Computed values

Ti5Si3 (P6_3/mcm), sulfur trapped by the silicon vacancy, S coordinated by 9 Ti and 2 Si, vacancy formation energy included, S from H2S releasing H2, removed Si referenced to elemental Si by PBEsol on rescaled r2SCAN geometries (remark: not checked against measurements) → dissolution energy neglecting zero-point vibrations -0.70 eV, solution energy including r2SCAN zero-point energy -0.79 eV
zinc-blende ZnS(110), with one H2S for each top Zn, a third of them split into SH and H, Zn atom (in C2H5Zn; bonded to C, and to 3 S of the surface) of the adsorbed product of the step S-H* + ZnEt2 → S-ZnEt* + C2H6, coverage 0.82 per nm² by r2SCAN ΔSCF on r2SCAN+rVV10 geometries (remark: its lab check passed, but had no case like this; the surface is metastable, as it has a lower form; the product may have lower forms) → Zn 2p3/2 relative binding energy (substrate line set to zero) -0.67 eV, Zn 2p3/2 BE shift from the substrate line (initial-state part only) -0.96 eV, final-state relaxation term in BE(Zn 2p3/2) − BE(substrate Zn 2p3/2) 0.29 eV
Ru (P6_3/mmc), defect pair of titanium and off-center chlorine, each replacing one ruthenium atom,, 2.30 Å pair in a 96-site cell, parent sites 2.65 Å apart, 2 host atoms common to both first shells, Cl–Ru coordination number 2 by DFT-r2SCAN → minimum Cl-Ru distance 2.34 angstrom, displacement of Cl from the ideal lattice site 0.57 angstrom
4H-SiC:Pb (P63mc, 1.56% of C sites, [Pb] = 7.6×10²⁰ cm⁻³), charge-neutral periodic doping, hexagonal site bonded to 4 silicon atoms, cell fixed to the undoped r2SCAN lattice, dopant site symmetry 3m, no spin-orbit interaction by HSE06 on r2SCAN geometries (remark: not checked against measurements; another form is close in energy, and other methods may prefer it; other states lie between the host-like edges) → computed lowest unoccupied minus highest occupied band energy in the doped supercell over the k-point set 1.731 eV
wurtzite AlN, (Zn_{Al}–Ga_{Al}) defect complex, charge +1, spin 1, about Cs symmetry, nucleus: Al with 4 N at 1.87 to 1.91 Å, 1.91 Å from the atom with the most spin, mean of 2 alike by r2SCAN on HSE06 geometries → ²⁷Al quadrupolar coupling constant 4.20 MHz, Voronoi atomic spin population ρ -0.002 electrons
HF-induced splitting of SiF3-NHCH3 (SiCN model cluster) at its Si–N bond with H3O⁺ as co-reactant under aqueous conditions, 3 more waters included explicitly, 1 mol dm⁻³ etchant with its components already associated, proceeds associatively by ωB97M-V/SMD//B3LYP-D4 (remark: this method missed its lab check; the change with temperature is unreliable; ωB97M-V's Si-N barriers are far below those from measured etch rates) → activation free energy at 80 °C (largest rise from the reactants or any earlier minimum) 72.0 kJ mol⁻¹, log10 of the Eyring rate constant per bond (s⁻¹) at 80 °C and 1 M preassociated etchant 2.2
InP (P6_3mc), wurtzite phase, under pure shear stress on the (0001) plane in the [1-100] direction by DFT-r2SCAN → relative volume change at 21% shear strain -1.4 %, relative volume change at 24.5% shear strain -2.0 %, relative volume change at 28% shear strain -2.8 %, relative volume change at 31.5% shear strain -3.6 %, relative volume change at 35% shear strain -4.5 %, relative volume change at 38.5% shear strain -5.5 %
hydroxylated monoclinic HfO2(-111) slab carrying 2.3 bridging and 2.3 terminal OH groups per square nanometer, band of the Hf-O stretch of OH bonded to two Hf (mixed with the bend of OH bonded to two Hf; one mode per cell) at the reacting site after the step O-H* + O-Hf(OH)3* → (O)2Hf(OH)2* + H2O (earlier: HfCl4 binds at O-H and loses Cl as HCl, then H2O replaces the grafted group's Cl with OH, releasing HCl (three times)), cell area 1.3 nm² by rev-vdW-DF2 (remark: not checked against measurements; the product may have lower forms) → integrated IR absorption intensity per cell, polarised along the surface normal 30 km/mol
vacancy-compensated Gd-doped Pca2₁ HfO2, Gd on 6.25% of cation sites and vacancies on 1.56% of O sites, epitaxial constraint: polar phase (001), biaxial strain -1%, orientation of lowest energy for this phase, 1 SQS, Hf30Gd2O63 by r2SCAN+rVV10 → cell volume normalised by the number of cation sites 33.11 Å³, average biaxial film stress σ_f (compressive negative) -4.8 GPa
amorphous oxide with a metal composition of In:Ga:Zn = 2:1:3, Zn atom (bonded to 5 O; 3.61 Å from the defect) at interstitial H (charge +1; as a hydroxyl; nearest metals Zn at 2.4 Å, Zn at 2.4 Å, In at 2.5 Å, In at 2.6 Å and In at 2.7 Å) by DFT-r2SCAN (remark: not checked against measurements; a learned potential made the glass; without the cell's charged background, about 0.2 eV higher per unit of positive charge; with the core hole its sign may differ) → initial-state ΔBE(Zn 1s) vs. the Zn mean in the defect-free film -0.17 eV, Zn 1s binding energy shift in the initial-state approximation, relative to the same atom without the defect 0.07 eV
wurtzite BeO, interstitial platinum diffusion, path: the lowest for long-range travel within one plane, charge 0 by DFT-r2SCAN (remark: not checked against measurements) → E_mig 1.16 eV
F-terminated Si(100)-(2×1) (one F per dimer atom), C atom (in C5H2F6O2; bonded to O and 2 C, and to Si of the surface) of reacted hexafluoroacetylacetone (enol) (inserted into a surface Si-Si bond), adsorbed at a surface density of 0.85 × 10¹⁴ per cm² by PBEsol ΔSCF on r2SCAN+rVV10 geometries (remark: its lab check passed, but had no case like this; other products may be lower) → C 1s binding energy (referenced to the vacuum level of the adsorbate-free surface, calibrated to one measured line) 292.77 eV
α-cristobalite SiO2(101) with 4.9 single silanols per nm², band of the bend of OH bonded to Si (mixed with the Si-O stretch of OH bonded to Si; motion of the slab's own bonds; 5 modes per cell) at the reacting site after the step Zr-O-H* + HfCl4 → Zr-O-HfCl3* + HCl (earlier: ZrCl4 binds at O-H and loses Cl as HCl, then H2O replaces the grafted group's Cl with OH, releasing HCl (three times)), 1.6 nm² cell by DFT-PBEsol (remark: such values missed their lab check in r2SCAN+rVV10; the product may have lower forms) → intensity-weighted average harmonic wavenumber 897 cm-1
splitting of surface-bound CH3CH2OH into surface-bound CH2CH2OH and H on the molybdenum (110) surface already carrying 2.3 ethylcyclopentadienyl ligands per square nanometer, surface cell area 1.75 nm² by optB88-vdW//rev-vdW-DF2 (remark: the same calculation in rev-vdW-DF2 missed its lab check on clean surfaces' barriers; it binds differently on the clean surface; the clean surface's cell may differ in width) → ΔΔE_TS (covered − clean, each vs. gas phase) 0.58 eV
Si0.5Ge0.5(100) with all dimers as OH–Si–Ge–H, alternating in orientation along the row, surface Si atom (bonded to O and Ge, and to F and Cl of the adsorbate; 0.5 Å above the adsorbate-free surface's top heavy atom) beside reacted ClF3 (split into Cl (on Si) and 3 × F (on Si)), adsorbed at a surface density of 0.82 × 10¹⁴ per cm² by PBEsol ΔSCF on r2SCAN+rVV10 geometries (remark: one random arrangement of the alloy; other products may be lower) → Si 2p3/2 binding energy (referenced to the vacuum level of the adsorbate-free surface, calibrated to one measured line) 106.77 eV, Si 2p3/2 relative binding energy (substrate line set to zero) 3.01 eV
cubic Y2O3 (Ia-3), (N_{O}–Al_{Y}) defect complex, charge 0, C1 symmetry, local vibrational mode: the highest of 2 by DFT-r2SCAN (remark: its lab check passed, but had no case like this; may lie within the host's longitudinal optical band) → harmonic frequency 645 cm-1, harmonic wavenumber after ¹⁴N → ¹⁵N isotopic substitution at the defect N atom 645 cm-1